Simulation summary

compound  case  functional  remark  result
CdTe (F-43m) at a substitutional I doping level of 9.0×10²⁰ cm⁻³ (Te-site dopant fraction x = 6.25%)  periodic impurity array (q = 0), undoped r2SCAN+rVV10 latt. params., w/o SOC  TASK on r2SCAN geometries  not checked against measurements  impurity potential seen by electrons 1.06 eV from E_C at a crystal momentum transfer of 0.96 Å⁻¹ (rms matrix element × V_cell) 10 eV Å³
amorphous In-Ga oxide (In:Ga = 1:2)  In atom (bonded to 6 O; to 5 O without the defect; 3.68 Å from the defect) at an O vacancy (charge 0; the missing O was bonded to 1 In and 2 Ga; nearest metals Ga at 1.5 Å, In at 1.9 Å, Ga at 2.4 Å, In at 3.2 Å and Ga at 3.6 Å)  HSE06 on r2SCAN geometries  such values missed their lab check, which had only other elements; a learned potential made the glass  QCC C_Q for In-115 269 MHz